Simulation summary

According to PBEsol on r2SCAN+rVV10 geometries, an M-phase (P21/c) Hf0.5Zr0.5O2 (001) film with 6 layers of metal ions and vacuum on both sides (Hf and Zr planes in alternation, 2×1 cell, bare slab, 1 Be substituted for Hf and 1 O vacancy per 53 Å² cell, dopants in the surface cation layer of the pre-doping lower-vacuum-level face) (remark: the same calculation in r2SCAN+rVV10 missed its lab check) has a Be dopant segregation energy referenced to the mid-film position, negative for favorable segregation of -1.822 eV per Be.